Simulation summary

We ran HSE06 on r²SCAN geometries on an O atom (bonded to 1 In, 1 Ga and 2 Zn; 2.89 Å from the defect) at an O vacancy with one H 2.3 Å away (charge -1; as H on metal; the missing O was bonded to 1 Ga and 3 Zn; the metals nearest to the vacant site are Ga at 1.5 Å, Zn at 1.7 Å, Zn at 1.7 Å, Zn at 2.6 Å and In at 3.4 Å) in amorphous In-Ga-Zn-O (In:Ga:Zn = 1:3:6) (remark: such values missed their lab check; a learned potential made the glass; metals trap two of the electrons, and in HSE06 such forms are almost never as stable as charge +1) and found that its C_Q (e²qQ/h) of ¹⁷O is 2.57 MHz.

We ran r²SCAN with semicore states on an O atom (bonded to 2 Ga and 2 Zn at 1.85 to 2.15 Å) (the higher in coupling of 2 such) in amorphous gallium zinc oxide with an atomic Ga:Zn ratio of 1:1 (undefected host, quenched structure no. 3) (remark: such values missed their lab check; a learned potential made the glass) and found that its C_Q (e²qQ/h) of ¹⁷O is 2.31 MHz.